Simulation summary

Within r²SCAN, tetragonal Co-Ni-Al compound CoNiAl₂ [P4/mmm] is found to have a shortest Co–Al bond length of 2.45 angstrom and a shortest Ni–Al bond length of 2.49 angstrom.

monoclinic lanthanum platinum silicide (LaPt₂Si₂) [P2₁/c] was studied in r²SCAN, where its shortest Pt–Si bond length equals 2.43 angstrom and its shortest La–Si bond length equals 3.19 angstrom.

tetragonal ScNiBN [P4/nmm] was studied in r²SCAN, where its shortest B–N bond length equals 1.44 angstrom, its shortest Ni–B bond length equals 2.06 angstrom and its shortest Sc–N bond length equals 2.14 angstrom.

Within r2SCAN+rVV10, trigonal LiAgTeCl₆ [P3̄1c] is found to have a shortest Li–Cl bond length of 2.54 angstrom, a shortest Te–Cl bond length of 2.56 angstrom and a shortest Ag–Cl bond length of 2.72 angstrom.

Within r²SCAN, Ir2ZnSn2 [Immm] is found to have a shortest Ir–Zn bond length of 2.50 angstrom and a shortest Ir–Sn bond length of 2.77 angstrom.

Within r²SCAN, tetragonal calcium yttrium iridium germanide (CaYIr₄Ge₄) [P4/mmm] is found to have a shortest Ir–Ge bond length of 2.44 angstrom, a shortest Y–Ge bond length of 3.19 angstrom and a shortest Ca–Ge bond length of 3.20 angstrom.

Within r²SCAN, tetragonal Zr-Tc-Zn compound Zr₃TcZn₂ [P4/mmm] is found to have a shortest Zr–Tc bond length of 2.83 angstrom and a shortest Zr–Zn bond length of 2.88 angstrom.

Within r²SCAN, Ti4V [P-1] is found to have a shortest Ti–V bond length of 2.61 angstrom and a nearest-neighbour Ti–Ti distance of 2.81 angstrom.